DFT results

compound & symmetry & theory & mean distance d$_{avg}$ of the 8 nearest atoms from the Sc site [Å] \\
\hline
LaScTa2O8 & C2 & HSE06 & 2.332 \\